DFT results

1. trigonal Zn3CuSc3Si2 [P31m, #157], V_Sc⁰ defect, 27-site supercell, all Δμ = 0 relative to the elemental phases: r2SCAN formation energy 3.51 eV
2. Sc3Pd2NiSn3 [P31m], Sb substituting for Sn, 1 in 9: r2SCAN unit cell dimension a 7.351 Å, c-axis length 3.611 Å, average distance from the impurity site to the 4 nearest atoms 2.674 Å, per-atom volume change ΔV/V_0 0.383 %